Calculated properties

| Formula | System | Method | Remark | E_removal (neutral HfBr to infinite separation, unrelaxed) [eV] |
|---|---|---|---|---|
| rearranged form of bare monoclinic HfO2(001), then modified (O replaced by 2 Br: 0.9 per nm²) | recoil ejection of HfBr from the surface, kick along the outward normal to the group HfBr as a whole with ligands that it shared with its neighbours, which has 5 Hf-O and 2 Br-Hf bonds to the surface and whose Hf lies 1.92 Å below the highest atom, 1.06 nm² cell at 0 K | HSE06 on r2SCAN geometries | not checked against measurements | 21.34 |